DFT results

With PBEsol, we obtain for a Bi<sub>Sn</sub> center (site 1 of 2) in ottemannite Sn<sub>2</sub>S<sub>3</sub> (6.25% Bi-doped) a lattice constant a of 8.792 Å, a lattice constant b of 3.801 Å, a lattice constant c of 13.76 Å, a mean distance from the doped site to its 6 nearest neighbours of 2.750 Å and a change in volume per atom of 0.476 %.

With HSE03, we obtain for a (10-10)-oriented surface of wurtzite AlAs (space group P6<sub>3</sub>mc) (t<sub>film</sub> = 3.5 Å) an ionization potential of 6.00 eV. In the lab, AlAs (F-43m) shows an ionisation energy of 6 eV.

Calculations on a 2D slab of SbOBr with r2SCAN yield a highest zone-centre vibration of the computed cell of 540.2 cm⁻¹.

With PBE, we obtain for Zn4S3Te (space group Amm2) a formation energy of -0.66 eV per atom.